gaseous SiHMe2⁺ (singlet, cation of: hydridodimethylsilicon) was studied in ωB97X-D3(BJ), where its zero-point energy equals 2.199 eV. Within ωB97X-D3(BJ), gaseous BMe2(SiCl3)⁻ (doublet, anion of: dimethyl(trichlorosilyl)borane) is found to have a zero-point energy of 2.235 eV. Within ωB97X-D3(BJ), gaseous InMe2(OiPr) (name: isopropoxodimethylindium) is found to have a zero-point energy of 4.613 eV. gaseous IrOF4 (name: tetrafluorooxoiridium) was studied in ωB97X-D3(BJ), where its zero-point energy equals 0.342 eV, its smallest harmonic wavenumber equals 150 cm-1 and its ω_max (harmonic) equals 1106 cm-1. Within ωB97X-D3(BJ), gaseous InH(NEtMe)⁺ (singlet, cation of: (ethylmethylamido)hydridoindium) is found to have a zero-point energy of 3.194 eV. gaseous P(NH2)2⁻ (singlet, anion of: diamidophosphorus) was studied in ωB97X-D3(BJ), where its zero-point energy equals 1.414 eV, its smallest harmonic wavenumber equals 278 cm-1 and its ω_max (harmonic) equals 3572 cm-1. gaseous Ga(SiH3) (name: (silyl)gallium) was studied in ωB97X-D3(BJ), where its zero-point energy equals 0.629 eV, its smallest harmonic wavenumber equals 272 cm-1 and its ω_max (harmonic) equals 2181 cm-1. Within ωB97X-D3(BJ), gaseous Hf(NMe2)4⁺ (doublet, cation of: tetrakis(dimethylamido)hafnium (TDMAH)) is found to have a zero-point energy of 8.916 eV. gaseous WFCl4⁻ (triplet, anion of: tetrachlorofluorotungsten) was studied in ωB97X-D3(BJ), where its zero-point energy equals 0.186 eV, its smallest harmonic wavenumber equals 81 cm-1 and its ω_max (harmonic) equals 657 cm-1. gaseous BClBr2⁻ (doublet, anion of: dibromochloroborane) was studied in ωB97X-D3(BJ), where its zero-point energy equals 0.145 eV. Within ωB97X-D3(BJ), gaseous Ir(EtCp)(CO) (name: carbonyl(ethylcyclopentadienyl)iridium) (remark: a ground state's spin is unsure) is found to have a zero-point energy of 4.072 eV. Within ωB97X-D3(BJ), gaseous SbI3⁺ (doublet, rearranged, cation of: antimony triiodide) is found to have a zero-point energy of 0.055 eV. gaseous Si(NMe2)⁻ (triplet, anion of: (dimethylamido)silicon) was studied in ωB97X-D3(BJ) (remark: a ground state's spin is unsure), where its zero-point energy equals 2.202 eV. Within ωB97X-D3(BJ), gaseous H2O2 (name: hydrogen peroxide) is found to have a zero-point energy of 0.735 eV. Within ωB97X-D3(BJ), gaseous W(CO)5(PH3)⁻ (doublet, anion of: pentacarbonyl(phosphine)tungsten) (remark: the ion is at best metastable) is found to have a zero-point energy of 1.777 eV. gaseous Sc(OH)3 (name: trihydroxoscandium) was studied in ωB97X-D3(BJ), where its zero-point energy equals 1.019 eV, its smallest harmonic wavenumber equals 111 cm-1 and its ω_max (harmonic) equals 4017 cm-1. Within ωB97X-D3(BJ), gaseous ZrOCl2 (name: dichlorooxozirconium) is found to have a zero-point energy of 0.133 eV. gaseous SF3⁺ (singlet, cation of: sulfur trifluoride) was studied in ωB97X-D3(BJ), where its zero-point energy equals 0.269 eV. gaseous Ni(EtCp)2⁺ (doublet, cation of: bis(ethylcyclopentadienyl)nickel) was studied in ωB97X-D3(BJ), where its zero-point energy equals 7.725 eV. gaseous VH2 (name: vanadium dihydride) was studied in ωB97X-D3(BJ), where its zero-point energy equals 0.236 eV. gaseous BaI2 (name: barium diiodide) was studied in ωB97X-D3(BJ), where its zero-point energy equals 0.022 eV. Within ωB97X-D3(BJ), gaseous BHI2⁺ (doublet, rearranged, cation of: diiodoborane) is found to have a zero-point energy of 0.352 eV. gaseous WOF4(NHMe2)⁺ (doublet, in loosely held pieces, cation of: (dimethylamine)tetrafluorooxotungsten) was studied in ωB97X-D3(BJ), where its zero-point energy equals 2.847 eV. Within ωB97X-D3(BJ), gaseous WClBr2 (name: dibromochlorotungsten) is found to have a zero-point energy of 0.075 eV.